## tetragonal V$_{5}$Si$_{3}$
r2SCAN, with the LDA for the positron results
positron lifetime in the perfect crystal: 114 ps

## Cu$_{2}$Hg$_{2}$SF$_{6}$ (Fd$\bar{3}$m)
r2SCAN, with the LDA for the positron results
positron lifetime in the perfect crystal: 158.8 ps